[r2SCAN meta-GGA] ThNi2In2 [P4/nmm, #129]: formation energy = -0.3 eV per atom
[r2SCAN meta-GGA] CaZr2Ir2 [I4/mmm, #139]: formation energy = -0.8 eV per atom